compound	symmetry	system	method	result
MnFe₃Al₂	P-3m1	-	PBEsol+DMFT	calculated energy band gap 0.00 eV
Sb₃Ga₃N₅As	P3m1	at 3 gigapascals	rev-vdW-DF2	average volume per atom 16.4 Å^3/atom
Cd2LuPt	Cmcm	on the lattice of Cd2LaPt	optB88-vdW	electronic density of states near the Fermi level (within about 0.2 eV) 0.486 states/eV per atom
hexagonal W₂N₃	-	+3.6% strain along [0001], no Poisson relaxation	MS-PBEl	calculated energy band gap 0.00 eV